compound & space group & case & method & remark & result & experimental value \\
\hline
LiBeAs (lithium beryllium arsenide) & No. 129 & same cell size and shape as LiBeP & PBEsol+D3(BJ) & - & calculated minimum direct energy gap 1.353 eV & - \\
rock-salt ZnO & No. 225 & 6 GPa & DFT-PBEsol & - & a-axis lattice constant 4.232 Å; calculated density 7.133 g/cc; ⟨d_NN⟩ 2.116 Å; minimum first-shell distance around O 2.116 Å; longest center-to-vertex distance in the O coordination polyhedron 2.116 Å; relative change in volume ΔV/V_0 -2.948 % & ZnO (rock salt, Fm-3m): a = 4.28 Å (high-pressure allotrope); ZnO (rock salt, Fm-3m) at ambient pressure: density 6.91 g/cm³ \\
intermetallic NaLi2Bi & No. 225 & same cell size and shape as NaLi2Sb & DFT-PBEsol & - & CBM effective mass 0.25 mₑ & - \\
ordered AlP0.5As0.5 & No. 156 & - & PET-MAD-S 1.6 (machine-learned potential) & - & volume 21.7 Å^3/atom & - \\
CdAu5 & F-43m & - & PBE+D3(BJ) & - & N(E) within ~0.2 eV of E_F 0.249 states/eV per atom & - \\
α-GeTe & R3m & -3% biaxial strain in the (0001) plane & PET-OMAD-S (machine-learned potential) & - & lowest optical phonon frequency at Γ (imaginary shown as negative) 104.0 cm⁻¹ & - \\
CaZn2As2 (calcium zinc arsenide) & No. 164 & 4 GPa & DFT-PBEsol & without LO-TO splitting & highest optical phonon frequency at Γ 230 cm⁻¹ & - \\
intermetallic AgSn & No. 164 & - & DFT-PBEsol & - & volume 21.4 Å^3/atom & - \\